Simulation summary

HfZrTi2Se8, nanosheet, uniaxial ΔL/L0 = +0.5% along the in-plane direction orthogonal to a shortest lattice vector; HSE06; theoretical energy band gap: 0.64 eV
Ti4AlC2O (P-6m2), on the lattice of Ti4GaC2O; r2SCAN+rVV10; theoretical energy band gap: 0.00 eV
Ba2BiI (P4/mmm, #123); r2SCAN; density of states within about 0.2 eV of the Fermi energy: 0.122 states/eV per atom; isotropic shear modulus μ (Hill approximation): 14.20 GPa; Hill Young's modulus EH: 35.78 GPa; C11: 39.28 GPa; C12: 23.25 GPa; C13: 5.63 GPa
HfSn3S7Se (R3m), -2.4% biaxial strain in the (0001) plane, other dimensions held; PBEsol; conduction-band effective mass: 0.38 m0
PbSiC2 (Pmm2, #25); SevenNet-0 (machine-learned potential) (remark: doubtful: it includes the strain energy of another functional's geometry); formation energy from the elements: 0.79 eV atom⁻¹
Cd6S5Te (R3, #146), +1% axial strain along [1-100] at fixed cross-section; r2SCANh; theoretical minimum direct band gap: 1.901 eV
BaTaO3 (Pm-3m); SevenNet-l3i5 (machine-learned potential); atomic volume: 14.1 Å3/atom
GdCu2Al3 (P6/mmm, #191); PBEsol; isotropic aggregate VS: 3.432 km s⁻¹; Debye temperature from elastic constants: 445.0 K
Zn3CuS4 (P-43m, #215), ε_[111] = +3%, uniaxial; r2SCAN+D4; density of states within about 0.2 eV of the Fermi energy: 0.619 states/eV per atom
SnSeS (P2/m, #10); PBEsol; atomic volume: 24.6 Å3/atom
Fe6IrPtAl8 (I4/mmm, #139); TPSS; density of states within about 0.4 eV of the Fermi energy: 0.782 states/eV per atom; spin polarization near the Fermi level: -47.88 %; largest atomic spin magnetic moment: 0.731 μB
Mn4CoAl5 (P4/mmm, #123); PBEsol; cell parameter a: 2.755 Å; cell length c: 16.37 Å; mass density: 5.525 g/cc; ⟨dNN⟩: 2.530 Å
GePtO4 (I41md); PBEsol; conduction-band effective mass: 0.44 m0
La4SnPTe2 (P2/m); HSE06; theoretical energy band gap: 0.00 eV
AgIn4I5 (R-3m, #166); r2SCAN; C13: 16.77 GPa; C33: 25.71 GPa; C44: 10.69 GPa; VRH Poisson's ratio: 0.410; speed of sound (longitudinal, polycrystalline): 2.145 km s⁻¹; isotropic aggregate VS: 0.837 km s⁻¹
Mg3ZnV2O8 (R-3m, #166), ε_[0001] = -2.4%, uniaxial; HSE06; largest atomic spin magnetic moment: 1.091 μB
Pb2Zn2S3Te (Amm2, #38); HSE12; theoretical energy band gap: 1.15 eV
FeOCl (P2/c); LDA+U; largest atomic spin magnetic moment: 3.979 μB
Cu2HgGeSeS2Te (Cm, #8), same cell size and shape as Cu2HgSiSeS2Te; r2SCAN; Debye temperature from elastic constants: 228.1 K
Cd3Pb3Se2Te4 (Cm, #8); MACE-MPA-0 (machine-learned potential); isotropic shear modulus μ (Hill approximation): 6.64 GPa; Hill Young's modulus EH: 17.60 GPa; VRH Poisson's ratio: 0.325; speed of sound (longitudinal, polycrystalline): 2.028 km s⁻¹; isotropic aggregate VS: 1.033 km s⁻¹; Debye temperature from elastic constants: 104.2 K
In4GaPSb4 (R3m, #160); PBEsol (remark: without LO-TO splitting); highest-frequency Γ mode without LO–TO splitting: 295 cm-1
RuCo2NiRh2Al6 (Pmm2, #25); r2SCAN; atomic volume: 12.4 Å3/atom
paramontroseite VO2, ε_[001] = -1%, uniaxial; r2SCAN; density of states within about 0.4 eV of the Fermi energy: 0.414 states/eV per atom; spin polarization near the Fermi level: 99.93 %; largest atomic spin magnetic moment: 0.848 μB; elastic strain energy: 0.292 meV per atom; axial stress under uniaxial loading (tensile positive): -0.793 GPa
ZrSe3 (Cmcm, #63), pressure: 4.5 GPa; r2SCAN+D3(BJ); density of states within about 0.2 eV of the Fermi energy: 0.084 states/eV per atom